DFT results

Q: What does TASK give for an O vacancy with 2 N in place of 2 O beside it near the interface of amorphous HfO2 on amorphous In3GaZn2O8 (0.5 Å into the amorphous In3GaZn2O8 from interface 1) (remark: one site in one model; shallow levels aren't counted; involves a charge at which two N have bonded as N2 or its anion; the defect moves or rebonds away from this site)?
A: The most stable defect charge state with the Fermi energy at the amorphous In3GaZn2O8 valence-band edge is 6 e.